Computed values

Task: estimate the r2SCAN+rVV10 result for the reaction Mo(CO)6 → Mo(CO)5* + CO on alpha-cristobalite SiO2(101) with 4.9 surface NH2 sites/nm² (A = 1.63 nm² per cell) (remark: the slab has a lower form; the surface is metastable, as it has a lower form).
Answer: d_TS(Mo–N) of the bond formed in the reaction 2.91 angstrom, d_TS(Mo–C) of the bond cleaved in the reaction 2.69 angstrom, lower bound on the imaginary frequency of the transition state 138 1/cm and zero-point energy correction to the transition-state energy relative to the separated reactants 0.00 eV

Q: What does r2SCAN+rVV10 give for H2 adsorbed on amorphous HfO2 with 6.7 OH per nm², carrying the product of Ru(chd)(CO)3 → Ru(chd)(CO)2* + CO (1.19 nm² cell) (remark: one patch of a glass that a learned potential made)?
A: The dipole moment change per cell upon adsorption (positive end outward = positive) is -0.02 e Å, the adsorption-energy ZPE correction is 0.06 eV and the harmonic adsorption entropy at 250 °C and 1 bar is -78 J/(mol K).

Q: What does transition-state theory on r2SCAN+rVV10 give for the reaction [C2H5S]* + Ru(EtCp)2 → EtCp* + [C2H5S]Ru(EtCp) (Ru(EtCp)2 = bis(ethylcyclopentadienyl)ruthenium) at a full inhibitor layer of diethyl sulfide (bound by Et2S → C2H5S* + C2H5*; 2.2 per nm²) on clean TiN(100) (1.78 nm² slab cell, gas phase at 10 Pa) (remark: not checked against measurements; an unconfirmed saddle; the product can fall back, so it assumes a further step that takes 1 s; the separated products may be too high; with estimated vibrations)?
A: The log10 of net reaction events per site per second at 150 °C, disregarding competing reactions is -21.7, the log10 of net reaction events per site per second at 250 °C, disregarding competing reactions is -20.1 and the log10 of net reaction events per site per second at 350 °C, disregarding competing reactions is -17.1.

Task: estimate the transition-state theory on rev-vdW-DF2//r2SCAN+rVV10 result for the reaction O-H* + HfCl4 → O-HfCl3* + HCl at a full inhibitor layer of (dimethylamino)trimethylsilane (bound by SiMe3(NMe2) + H* → SiC3H9* + C2H7N; 3.3 per nm²), less one molecule per cell, on Si0.5Ge0.5(100), with OH on each dimer's Si and H on its Ge, on alternate sides of the row (1.22 nm² cell, gas at 10 Pa) (remark: not checked against measurements; one random arrangement of the alloy; with estimated vibrations).
Answer: log10 of net reaction events per site per second at 150 °C, disregarding competing reactions 1.2, log10 of net reaction events per site per second at 250 °C, disregarding competing reactions 0.8 and log10 of net reaction events per site per second at 350 °C, disregarding competing reactions 0.5

Q: What does ωB97M-V//r2SCAN+rVV10 give for the reaction N-H* + Ru(EtCp)2 → N-Ru(EtCp)* + EtCpH (Ru(EtCp)2 = bis(ethylcyclopentadienyl)ruthenium) at a full inhibitor layer of (3-aminopropyl)triethoxysilane (bound by APTES → SiC9H22NO3* + H*; 1.7 per nm²), less one molecule per cell, on amorphous Si3N4 with 4.3 NH2 and 4.3 NH per nm² (1.16 nm² cell) (remark: not checked against measurements; its edge-sharing tetrahedra may be unusually reactive; one patch of a glass that a learned potential made; the slab has a lower form)?
A: The energy of the adsorbed products relative to the separated reactants is 1.15 eV.

Q: What does transition-state theory on optB88-vdW//r2SCAN+rVV10 give for tetrakis(dimethylamido)hafnium adsorbed on a full inhibitor layer of (dimethylamino)dimethyl(3,3,3-trifluoropropyl)silane (bound by SiMe2(C2H4CF3)(NMe2) → SiC6H13NF3* + CH3*; 1.3 per nm²) on bare W(110) (1.48 nm² cell, gas at 10 Pa) (remark: not checked against measurements; the inhibitors move aside, over an unknown barrier; with estimated vibrations)?
A: The log10 of the equilibrium fractional coverage by the intact molecule at 250 °C, ignoring reactions is -2.8.

Task: estimate the optB88-vdW//r2SCAN+rVV10 result for a full inhibitor layer of isopropanol (bound by iPrOH → C3H7O* + ½ H2) on bare Cu(111) surface (1.48 nm² supercell, coverage of 3.4 molecules/nm²) (remark: r2SCAN+rVV10 missed its lab check on layers' densities and losses).
Answer: average energy change of the reaction per molecule -0.50 eV

Task: estimate the optB88-vdW//r2SCAN+rVV10 result for tricarbonyl(trimethylenemethane)ruthenium adsorbed on a full inhibitor layer of 1-hexene (bound by BuCHCH2 → C6H11* + ½ H2; 4.4 per nm²) on bare Ru(0001) surface (A = 1.57 nm² per cell) (remark: not checked against measurements).
Answer: molecular adsorption energy (negative if bound) -0.73 eV

Q: What does transition-state theory on optB88-vdW//r2SCAN+rVV10 give for the reaction [C7H15F3NSi]* + MoCl5 → Cl* + [C7H15F3NSi]MoCl4* at a full inhibitor layer of (dimethylamino)dimethyl(3,3,3-trifluoropropyl)silane (bound by SiMe2(C2H4CF3)(NMe2) → SiC7H15NF3* + ½ H2; 2.0 per nm²) on bare Mo(110) surface (1.54 nm² slab cell, gas phase at 10 Pa) (remark: not checked against measurements; from a constrained structure, not a true saddle; the adsorbed precursor is ionized, so this holds only at about one per cell; the top may be a constrained point on the way into the layer; with estimated vibrations)?
A: The log10 of net reaction events per site per second at 250 °C, disregarding competing reactions is 4.1, the log10 of net reaction events per site per second at 400 °C, disregarding competing reactions is 4.1 and the log10 of net reaction events per site per second at 550 °C, disregarding competing reactions is 4.0.